First-principles data

## amorphous 1:4:1 indium-gallium-zinc oxide, In atom (bonded to 6 O at 2.09 to 2.29 Å), defect-free, quenched sample 2
r²SCAN with semicore states results
remark: such values missed their lab check, which had only other elements; a learned potential made the glass
¹¹⁵In quadrupolar coupling constant C_Q: -192 MHz

## bare (0001) face of ruthenium, reaction HfI4 → HfI3* + I*, 1.01 nm² cell, gas at 10 Pa
transition-state theory on optB88-vdW//r²SCAN+rVV10 results
remark: r2SCAN+rVV10 missed its lab check on sticking probabilities; other bonds change too; the product can fall back, so it assumes a further step that takes 1 s
log10 of the site-normalized net reaction rate in s⁻¹ at 150 °C, with competing channels neglected: 0.1
log10 of the site-normalized net reaction rate in s⁻¹ at 250 °C, with competing channels neglected: 0.1
log10 of the site-normalized net reaction rate in s⁻¹ at 350 °C, with competing channels neglected: 0.0
log10 of the site-normalized net reaction rate in s⁻¹ at 450 °C, with competing channels neglected: -0.1

## reduced-density amorphous InGaZnO$_{4}$ (ρ = 5.24 g cm⁻³), O atom (neighbours Ga at 1.79 Å (which has 4 O), Ga at 1.87 Å (5 O), Zn at 1.91 Å (4 O)), defect-free, quenched sample 3
HSE06 ΔSCF on r²SCAN geometries results
remark: not checked against measurements; a learned potential made the glass
O 1s binding energy relative to the average for oxygen in the defect-free film: -0.28 eV

## adsorbate-free Mo (110) facet, surface Mo atom (bonded to 10 Mo, and to C of the adsorbate; level with the adsorbate-free surface's top heavy atom; one of 4 alike) beside reacted CF2 (split into CF (on Mo) and F (on Mo)), coverage 0.89 per nm²
r²SCAN on r²SCAN+rVV10 geometries results
remark: other products may be lower
ground-state Bader charge of Mo: 0.27 e
Bader charge on core-ionised Mo, counting the hole's positive charge: -0.20 e
peak-to-peak variation of the initial-state molybdenum 3d5/2 shift among like atoms: 0.16 eV

## equilibrium in water between reactants [TaF$_{2}$(OH)$_{4}$]⁻ + HF and products [TaOF$_{3}$(OH)(H$_{2}$O)]⁻ + H$_{2}$O
ωB97M-V/C-PCM//B3LYP-D4 with no outer waters results
remark: not checked against measurements, and ωB97M-V/SMD's mean absolute error on binding constants is 8.1 log units
logarithmic equilibrium constant log K at 25 °C: 8.6

## c-Si, point defect $\mathrm{Cu_{Si}}$, charge 0, spin 1/2, about Cs symmetry, nucleus: Si with 4 Si at 2.36 to 2.37 Å, 3.87 Å from the atom with the most spin, mean of 2 alike
DD-PBE0 on HSE06 geometries results
remark: not the lowest state that a search found; not HSE06's ground state; may be spin-contaminated; sensitive to the k-mesh; the isotropic part lacks core polarization
Fermi-contact hyperfine coupling a for silicon-29: -8.99 MHz
²⁹Si dipolar hyperfine coupling T (A∥ = a$_{iso}$ + 2T): -2.84 MHz

## clean (0001) surface of β-Si$_{3}$N$_{4}$, Zr atom (bonded to 4 Cl, and to 3 N of the surface) of intact adsorbed ZrCl4, coverage 0.67 per nm²
r²SCAN+rVV10 results
remark: the surface is metastable, as it has a lower form
shortest Zr–Cl bond length: 2.39 angstrom
d$_{max}$(Zr–Cl): 2.73 angstrom
zirconium–nitrogen bond distance to the surface: 2.25 angstrom
Δz above the uppermost heavy atom of the adsorbate-free surface: 0.8 angstrom

## borophosphosilicate glass (BPSG) with 3 B and 2 P atoms per 14 Si atoms (Si$_{28}$B$_{6}$P$_{4}$O$_{75}$ cell), reaction B-O + HF → B-F + H-O of one molecule with one B-O bond, at the bond with the lowest transition state found
PBE0-D3(BJ) on r²SCAN+rVV10 geometries results
remark: barely checked against measurements; the glass is a bond-switching model; probably about 0.2 eV too low, to judge by coupled cluster on molecules; the molecule may have easier ways to react; the attacked bond doesn't fully break
barrier height from the molecule's lowest-energy configuration adjacent to the bond: 1.00 eV

## the reaction MoCl2* → MoCl* + Cl* on Si-terminated hexagonal MoSi2(10-11)
RPBE//rev-vdW-DF2 results
remark: this method puts whole depositions too far uphill; a bond is so stretched that an adsorbate may be little more than its pieces
reaction energy relative to isolated adsorbed species, without coadsorbate interactions: -0.29 eV

## reaction TaH* + H* → Ta* + H$_{2}$* on Si-terminated TaSi$_{2}$(10-12)
harmonic transition-state theory on RPBE//rev-vdW-DF2 results
remark: the surface itself rearranges
log10(k$_{f}$/s⁻¹) at 200 °C, per site at unit coverages: 2.8
log10(k$_{f}$/s⁻¹) at 300 °C, per site at unit coverages: 4.5
log10(k$_{f}$/s⁻¹) at 400 °C, per site at unit coverages: 5.8

## gas-phase reaction TaF4(OtBu) → TaF3(OtBu) + F
ωB97M-V//PBE0-D3(BJ) results
bond dissociation enthalpy at 298 K: 583.6 kJ/mol
reaction Gibbs free energy at 298 K and 1 bar: 537 kJ/mol
reaction Gibbs free energy at 500 K and 1 bar: 505 kJ/mol
reaction Gibbs free energy at 700 K and 1 bar: 473 kJ/mol

## bare C54-TiSi2(001), C atom (in C2H6In; bonded to 3 H and In, and to Ti of the surface) of reacted InMe3 (split into C2H6In (on Si and Ti) and CH3 (on Si)), coverage 0.64 per nm²
r²SCAN+rVV10 results
remark: the thin slab distorts; the surface is metastable, as it has a lower form; other products may be lower
shortest C–H bond length: 1.09 angstrom
d$_{max}$(C–H): 1.11 angstrom
bond length d(C-In): 2.28 angstrom
carbon–titanium bond distance to the surface: 2.46 angstrom
Δz above the uppermost heavy atom of the adsorbate-free surface: 2.5 angstrom